Calculated properties

[HSE06 on r2SCAN+rVV10 geometries] 4-layer stack of InSe in AbbA BccB AbbA BccB stacking, stacking listed bottom to top, anions in uppercase, under an out-of-plane electric field D/ε0, positive pointing up, fixed atomic positions, step = top minus bottom vacuum potential, excluding the drop of the applied field itself (remark: not checked against measurements): step in electrostatic potential at an applied E-field of 0 V nm⁻¹ = 0.3 mV, step in electrostatic potential at an applied E-field of 2 V nm⁻¹ = 5728.5 mV